crystal  system  functional  remark  dTS(Ru–O), reacting atoms [Å]  dTS(Ru–C), reacting atoms [Å]
clean (001) surface of C54-type TiSi2  reaction [C2H3O2]* + Ru(tmm)(CO)3 → [C2H3O2]Ru(tmm)(CO)2* + CO (Ru(tmm)(CO)3 = tricarbonyl(trimethylenemethane)ruthenium) at a full inhibitor layer of acetic acid (bound by AcOH → C2H3O2* + H*; 3.2 per nm²), lateral cell area: 1.57 nm²  r2SCAN+rVV10  the slab has a lower form  2.88  3.02